1. interstitial H in a stack of orthorhombic Hf0.5Zr0.5O2 between TiN(111) electrodes with 5.6 more O per nm², 5.6 Å from the electrode's outer plane at interface 1, in the orthorhombic Hf0.5Zr0.5O2, 6.3×10¹³ per cm²: HSE (remark: one site in one model; run without spin) formal charge state of the defect at the electrode's E_F -1 e, ΔN_Bader of the electrode due to the defect (positive for electrons gained) -0.44, length of the shortest bond formed by the H atom, with Zr 1.98 Å, Q_Bader(H) -0.53 e
2. single missing O atom in a stack of amorphous HfO2 between two Pt(111) electrodes, interface 2, a-HfO2 side, 7.9 Å from the electrode's surface plane, site bonded to 3 Hf, 9.9×10¹³ /cm²: LAK (remark: one site in one model; run without spin) formal charge state of the defect at the electrode's E_F 2 e, ΔN_Bader of the electrode due to the defect (positive for electrons gained) 0.92
3. F on O's site in a stack of amorphous HfO2 between W(110) electrodes with 6.2 more O per nm², 9.5 Å from the electrode's outer plane at interface 1, in the amorphous HfO2, at a site bonded to 4 Hf, 8.8×10¹³ per cm²: r²SCAN (remark: one site in one model; the charge is unsure) formal charge state of the defect at the electrode's E_F 1 e
4. V_O in TiN(001)/m-HfO2(010)/TiN(001) with 7.5×10¹⁴ cm⁻² extra O, 3-fold Hf-coordinated site in m-HfO2, 6.7 Å from the electrode's outermost plane at interface 2, 9.4×10¹³ cm⁻²: r²SCAN (remark: one site in one model) formal charge state of the defect at the electrode's E_F 2 e, ΔN_Bader of the electrode due to the defect (positive for electrons gained) 0.72, nearest Hf-Hf distance spanning the vacancy 3.67 Å